## diamond cubic Si in Fd-3m, interstitial Rh, charge 0, spin 1/2, about C2v symmetry, nucleus: Si with 4 Si at 2.34 to 2.39 Å and 1 Rh at 2.50 Å, 2.5 Å from the atom with the most spin, mean of 2 alike
HSE06 results
remark: sensitive to the k-mesh; the isotropic part lacks core polarization
principal ²⁹Si hyperfine value (smallest in size): -1.18 MHz
principal ²⁹Si hyperfine value (middle in size): -2.17 MHz
principal ²⁹Si hyperfine value (largest in size): -25.5 MHz